| Compound | Case | Method | Remark | Energy relative to the rock-salt phase [meV per formula unit] |
|---|---|---|---|---|
| wurtzite MgO with 4 Be for Mg in 16 formula units | 1 SQS cell, stress = 0 | r2SCAN+rVV10 | not checked against measurements; the wurtzite cell's phonons weren't tested | 50.2 |
| wurtzite MgO with 3 Be for Mg in 16 formula units | lowest arrangement found, stress-free | r2SCAN+rVV10 | not checked against measurements; the wurtzite cell's phonons weren't tested | 46.6 |